## Ir(111)-(2×2) with 0.25 ML of O in fcc sites, C atom (bonded to 3 H and C) of intact adsorbed HNEtMe, adsorption density 0.98 nm⁻²
PBEsol ΔSCF on r²SCAN+rVV10 geometries results
remark: not checked against measurements; the hole is probably overscreened in this small cell
core-level C 1s binding-energy shift (relative to C bonded to 3 H and C in gaseous HNEtMe, after adding the adsorbate-free surface's work function): 0.13 eV